With r2SCAN meta-GGA, we obtain for Rh2CuGe (P4/mmm) a reflectance at 450 nm of 52 %, a reflectance at 550 nm of 52 %, a reflectance at 633 nm of 52 % and a reflectance at 650 nm of 52 %.
Calculations on SrLaSbTe (R3m, rhombohedral) with r2SCAN+rVV10 yield a mean Bader basin volume V_Bader of Sr of 20.9 Å3, a mean Bader basin volume V_Bader of La of 24.4 Å3, a mean Bader basin volume V_Bader of Sb of 49.8 Å3 and a mean Bader basin volume V_Bader of Te of 49.6 Å3.
Calculations on cubic SrVO3 (Pm-3m, cubic) with HSE06 hybrid DFT yield a calculated Eg of 0.22 eV.
Calculations on Rb2Pu2ZrS6 (C2/m, monoclinic) with r2SCAN+rVV10 yield a ΔE_hull of 11 meV atom⁻¹, a cohesive energy (E_coh) of 4.97 eV atom⁻¹, a theoretical density of 4.91 g/cc and a SOC-corrected formation energy of -1.911 eV atom⁻¹.
With r2SCAN meta-GGA, we obtain for Nb2Co2Au (P4/mbm, tetragonal) a mean Bader basin volume V_Bader of Nb of 13.4 Å3, a mean Bader basin volume V_Bader of Co of 13.3 Å3 and a mean Bader basin volume V_Bader of Au of 20.2 Å3.
With r2SCAN meta-GGA, we obtain for La2Rh4InGe3 (P-4m2, tetragonal) a mean Bader basin volume V_Bader of La of 21.1 Å3, a mean Bader basin volume V_Bader of Rh of 20.4 Å3, a mean Bader basin volume V_Bader of In of 17.9 Å3 and a mean Bader basin volume V_Bader of Ge of 17.0 Å3.
With r2SCAN meta-GGA, we obtain for Y2GeTaN5 (Cmc21, orthorhombic) an electron effective mass for density of states calculations of 0.53 m_e, a 300 K effective density of conduction-band states NC of 9.7e+18 cm^-3, an energy offset of the second conduction band from the first of 1.02 eV, an effective mass (holes) of 0.86 m_e, a mh* (DOS) of 0.90 m_e and a 300 K effective density of valence-band states NV of 2.2e+19 cm^-3.
Calculations on Y5As2O10Br (C2/m, monoclinic) with r2SCAN meta-GGA yield an electron effective mass for density of states calculations of 1.7 m_e, a 300 K effective density of conduction-band states NC of 5.4e+19 cm^-3, an energy offset of the second conduction band from the first of 0.27 eV, an effective mass (holes) of 5.4 m_e, a mh* (DOS) of 12 m_e and a 300 K effective density of valence-band states NV of 1e+21 cm^-3.